DFT results

the gas-phase dissociation BMe2(CH2Ph)⁻ (rearranged) → BMe2 + CH2Ph⁻ by ωB97M-V//ωB97X-D3(BJ) (remark: not checked against measurements; the ion is at best metastable) => 0 K dissociation energy 2.65 eV